Computed values

We ran r²SCAN+rVV10 on a neutral Se-on-S antisite (site 3 of 7) in Mo3VS7Se (Cm) (24-atom cell) and found that its electronic DOS in a window of about ±0.4 eV centered on the Fermi energy is 0.240 states/eV per atom.